| compound | symmetry | functional | result |
|---|---|---|---|
| Ba2CaPtO6 | Fm-3m, cubic | r²SCAN | mean spins with what they induce (Pt) 1.98 μB |
| Cs2AgCaBr5 | Cmc21 | r2SCAN+rVV10 | mean electron effective mass 0.41 m_e |